{"formula": "rutile SnO2", "sg": "P42/mnm", "case": "N on O's site next to Ta on Sn's site, in its lowest form at each charge", "xc": "DD-r2SCAN", "remark": "not checked against measurements", "relaxation volume ΔV_rel of the 0 charge state [Å^3]": 0.3, "strain derivative of the formation energy in charge state 0 under tensile biaxial strain in the (001) plane [meV/%]": -16, "strain derivative of the defect formation energy under uniaxial tension along [100], charge state 0 [meV/%]": -3}
{"formula": "homogeneous gas-phase protolytic reaction between SnHCl₃ and H₂ producing SnH₂Cl₂ and HCl", "xc": "CCSD(T)//ωB97X-D3(BJ)", "H(products) − H(reactants) at 298 K [kJ/mol]": 67.5}
{"formula": "Ru(CH2CHCHCH2)(PhEt) adsorbed on Ru(0001)", "case": "PhEt: ethylbenzene", "xc": "detailed balance with unit sticking on optB88-vdW//rev-vdW-DF2", "remark": "the same calculation in rev-vdW-DF2 missed its lab check on binding energies; a bond is so stretched that an adsorbate may be little more than its pieces", "log10 k_des(200 °C) in s⁻¹": -19.0, "log10 k_des(300 °C) in s⁻¹": -12.6, "log10 k_des(400 °C) in s⁻¹": -8.1}
{"formula": "polar Pca2₁ HfO₂ containing Gd on 6.25% of cation sites together with compensating O-site vacancies on 1.56% of O sites", "case": "biaxially strained (+2%) (111) film, single Hf₃₀Gd₂O₆₃ SQS, coherent polarization reversal through the tetragonal structure", "xc": "HSE06 on r2SCAN+rVV10 geometries", "remark": "not checked against measurements; the tetragonal structure is no minimum here, so the path may pass by others", "ferroelectric switching barrier [meV per formula unit]": 55.3}
{"formula": "the reaction MoHCp2* → MoCp2* + H* on Si-terminated Mo5Si3(110)", "xc": "harmonic transition-state theory on rev-vdW-DF2", "remark": "this method missed its lab check on barriers", "log₁₀ of the forward rate constant kf (s⁻¹) at 200 °C": 7.6, "log₁₀ of the forward rate constant kf (s⁻¹) at 300 °C": 8.6, "log₁₀ of the forward rate constant kf (s⁻¹) at 400 °C": 9.3, "log10 of the site-normalized backward rate constant in s⁻¹ at unit coverages, 300 °C": 3.5}
{"formula": "CH₃C(CH₃)NC(CH₃)N on Al/Ni-terminated NiAl(110) with 12.8 preadsorbed Al atoms/nm²", "case": "surface cell area 0.94 nm²", "xc": "rev-vdW-DF2", "minimum adsorbate–surface C–Al distance [Å]": 2.12, "minimum adsorbate–surface N–Al distance [Å]": 1.93, "longest carbon-carbon bond length in the adsorbate [Å]": 1.52, "longest C–N bond in the adsorbed species [Å]": 1.46}
{"formula": "interstitial-type O defect near the boundary of non-crystalline HfO₂ on non-crystalline InGa₃Zn₂O₈", "case": "interface 2, 0.1 Å into a-HfO₂, bonds to 1 Hf + 2 O (q = +2) and to 2 Hf + 1 In (q = -2)", "xc": "DFT-HSE06", "remark": "one site in one model; not converged with the cell's size; this method missed its lab check", "(0/-2) charge transition level above the a-InGa₃Zn₂O₈ VBM [eV]": 1.86, "separation between the amorphous InGa₃Zn₂O₈ conduction-band edge and the 0/-2 trap level, EC − Et [eV]": 1.00, "(0/-2) charge transition level above the a-HfO₂ VBM [eV]": 1.79, "separation between the amorphous HfO₂ conduction-band edge and the 0/-2 trap level, EC − Et [eV]": 3.76}
{"formula": "β-ZrF4(-111)", "case": "ligand transfer F* + AlH(CH3)2 → H* + AlF(CH3)2, which hands H to a top Zr atom (originally bonded to 6 F), 1.80 nm² cell", "xc": "r2SCAN+rVV10", "change in zero-point energy from the adsorbed state to the transition state [eV]": -0.03, "ZPE(TS) − ZPE(separated reactants) [eV]": 0.09, "ZPVE correction to the adsorption energy before reaction [eV]": 0.12, "zero-point contribution to the reaction energy with reactants and products both at infinite separation [eV]": 0.01}
{"formula": "amorphous In-Ga-Zn-O (In:Ga:Zn = 3:1:1)", "case": "O atom (bonded to 3 In; 3.21 Å from the defect) at interstitial H (charge -1; as H on metal; nearest metals Zn at 1.7 Å, In at 1.8 Å, Zn at 2.8 Å, Ga at 3.1 Å and In at 3.2 Å)", "xc": "DFT-r2SCAN", "remark": "not checked against measurements; a learned potential made the glass; usually not the lowest form at this charge; without the cell's charged background, about 0.2 eV higher per unit of positive charge; with the core hole its sign may differ", "O 1s XPS binding energy shift (initial-state approximation) referenced to the mean of all O sites in the defect-free film [eV]": -0.30, "initial-state contribution to the O 1s binding energy shift, referenced to the same atom with no defect present [eV]": 0.04}
{"formula": "hydroxylated monoclinic HfO2(-111), with 2.3 terminal OH, 2.3 bridging OH and 2.3 H2O per nm²", "case": "O atom (in C5H7O2; bonded to C, and to Hf of the surface) of reacted acetylacetone (enol) (split into C5H7O2 (on Hf) and H (on O)), coverage 0.76 per nm²", "xc": "PBEsol ΔSCF on r2SCAN+rVV10 geometries", "remark": "not checked against measurements; other products may be lower", "O 1s binding energy minus that of O bonded to C in gaseous acetylacetone [eV]": -0.88}
{"formula": "breaking of the Ti-O bond in a cluster model of TiO₂, Ti(OH)₃-OTi(OH)₃, on reaction with HF₂⁻ in the aqueous phase", "case": "1 further explicit water, [etchant] = 1 M, path with the metal binding the incoming group first", "xc": "ωB97M-V/SMD//B3LYP-D4", "remark": "this method missed its lab check; the change with temperature is unreliable; the metal has fewer neighbors than in many solids, so may react far more easily than its film; the metal may hold too few waters; with so few waters the barrier may be far off; ωB97M-V's barriers on metals are below measured ones; forms with a further bridge, which can be much lower, were left out", "activation free energy at 80 °C (largest rise from the reactants or any earlier minimum) [kJ/mol]": 45.8, "log10 of the Eyring rate constant per bond (s⁻¹) at 80 °C and 1 M etchant": 6.1}
{"formula": "amorphous Ga₂O₃ (a-Ga₂O₃)", "case": "Ga atom (bonded to 4 O; 1.55 Å from the defect) at an O vacancy (charge +2; the missing O was bonded to 3 Ga; nearest metals Ga at 1.6 Å, Ga at 2.0 Å, Ga at 2.1 Å, Ga at 3.6 Å and Ga at 3.6 Å)", "xc": "HSE06 on r2SCAN geometries", "remark": "such values missed their lab check; a learned potential made the glass; includes a lasting rearrangement of the glass", "gallium-71 quadrupolar coupling C_Q [MHz]": -19.4}
{"formula": "unsupported (001) nanosheet comprising 6 cationic layers of m-Hf₀.₅Zr₀.₅O₂ (P21/c)", "case": "Hf and Zr in alternate planes, 2×1 cell, bare, doped with 1 Y for Hf and 1 interstitial H per 53 Å² cell, dopants in the second cation layer at the face with the lower vacuum level before doping", "xc": "one-shot HSE06 on r2SCAN+rVV10 orbitals and geometries", "remark": "not checked against measurements; includes a move of the H to the surface; the k-mesh can miss a band edge", "ionization energy of the face with the higher pre-doping vacuum level [eV]": 8.86, "IP (face with the lower vacuum level prior to doping) [eV]": 7.00, "EA on the side with the higher vacuum level before dopant incorporation [eV]": 3.81, "EA at the face with the lower vacuum level prior to doping [eV]": 1.95, "calculated E_gap (counting any surface states) [eV]": 5.05}
{"formula": "quartz (silica)", "sg": "P3₂21", "case": "interstitial F paired with a Mg dopant on a Si site, minimum-energy configuration at every charge state", "xc": "DD-r2SCAN", "remark": "the supercell may bias an open shell's anisotropy; not checked against measurements", "dE_f/dε_∥ ((001) biaxial strain, tension positive, charge state -2, EF = E_VBM) [meV/%]": -99, "lowest slope of formation energy vs. tensile strain among defect orientations, uniaxial stress along [100], charge -2, Fermi level at the valence band maximum [meV/%]": -80, "max ∂E_form/∂ε for [100] uniaxial stress, tension positive, maximum taken over orientations, charge state q = -2, εF = VBM [meV/%]": -21}
{"formula": "cyclo[CCCH₂CH₂CH(O)CCH₂CH]* + * → cyclo[CCCH₂CH₂CH(O)CCHCH]* + H* over Ir(100)", "xc": "RPBE//rev-vdW-DF2", "remark": "not checked against measurements", "reaction energy with each species adsorbed separately [eV]": -0.13}
{"formula": "amorphous In-Ga-Zn-O (In:Ga:Zn = 3:2:1)", "case": "Ga atom (neighbours O at 1.81, 1.81, 1.86 and 1.94 Å; nearest metal Zn at 3.11 Å; 3.5 Å from the defect) at an O vacancy (charge +2; the missing O was bonded to 1 In and 2 Ga; nearest metals In at 1.9 Å, Ga at 2.2 Å, Ga at 2.7 Å, Ga at 3.4 Å and Ga at 3.5 Å)", "xc": "LAK on r2SCAN geometries", "remark": "such values missed their lab check; a learned potential made the glass; includes a lasting rearrangement of the glass", "gallium-71 quadrupolar coupling C_Q [MHz]": -24.1, "ηQ": 0.69}